Calculated properties

r2SCAN+rVV10 with HSE06 band edges gives HfO2(010) [Pbca] covered by Ba2ZrO4(110) a valence band offset ΔE_v (positive if lower in HfO2) of 0.835 eV and a conduction band offset ΔE_c (positive if lower in HfO2) of -0.564 eV.
r2SCAN+rVV10 with HSE06 band edges gives P43212 SiO2(101) on Fm-3m MgSe(100) a valence band offset ΔE_v (positive if lower in MgSe) of -3.04 eV and a conduction band offset ΔE_c (positive if lower in MgSe) of 2.02 eV.
r2SCAN+rVV10 with HSE06 band edges gives Xe(100) covered by Ca4Bi2O(001) a valence band offset ΔE_v (positive if lower in Xe) of 4.62 eV and a conduction band offset ΔE_c (positive if lower in Xe) of -1.43 eV.
When the interface of Si with GaAs is measured, the valence band offset is 0.05 eV (in size, GaAs layer deposited on Si, strain state unknown) and the conduction band offset is 0.19 eV (in size, (110) face, amorphous Si on GaAs(110), photoemission). r2SCAN+rVV10 with HSE06 band edges predicts that GaAs(100) covered by Si(110), fit 2 has a valence band offset ΔE_v (positive if lower in GaAs) of 0.120 eV and a conduction band offset ΔE_c (positive if lower in GaAs) of -0.0701 eV.
r2SCAN+rVV10 with HSE06 band edges predicts that F-43m ZnSe(110) on P63/mmc WSe2(0001) has a valence band offset ΔE_v (positive if lower in WSe2) of -0.975 eV and a conduction band offset ΔE_c (positive if lower in WSe2) of -0.0489 eV.
r2SCAN+rVV10 with HSE06 band edges gives InP(111)B covered by MgTiO3(0001), fit 2 a valence band offset ΔE_v (positive if lower in InP) of -2.88 eV and a conduction band offset ΔE_c (positive if lower in InP) of 1.00 eV.
r2SCAN+rVV10 with HSE06 band edges gives P63/mmc Al5C3N(0001) on Fm-3m CaS(100) a valence band offset ΔE_v (positive if lower in CaS) of 1.04 eV and a conduction band offset ΔE_c (positive if lower in CaS) of -0.0524 eV.
r2SCAN+rVV10 with HSE06 band edges gives Rb2S5(001) covered by CdTe(110) a valence band offset ΔE_v (positive if lower in Rb2S5) of 0.572 eV and a conduction band offset ΔE_c (positive if lower in Rb2S5) of -0.894 eV.